Simulation summary

Compound & Case & Theory & Remark & Anharmonic vibrational frequency in the Morse approximation [cm-1] \\
\hline
SiO$_2$(101) (α-cristobalite, 4.9 single silanols/nm²) & band of the O-H stretch of weakly hydrogen-bonded OH bonded to Si (one mode per cell) at the reacting site after the step O-H* + SiMe3(NEt2) → O-SiMe2(NEt2)* + CH4, 1.6 nm² cell & r2SCAN+rVV10 & such values missed their lab check in r2SCAN+rVV10; the product may have lower forms; rough for a hydrogen-bonded group & 3514 \\
β-Si$_3$N$_4$(0001) with 6.0 NH$_2$/nm² and 6.0 NH/nm² & band of the N-H stretch of weakly hydrogen-bonded NH bonded to two Si (3 modes per cell) at the reacting site before the step N-H* + HfCl4 → N-HfCl3* + HCl, 1.5 nm² cell & r2SCAN+rVV10 & such values missed their lab check in r2SCAN+rVV10; rough for a hydrogen-bonded group & 3221 \\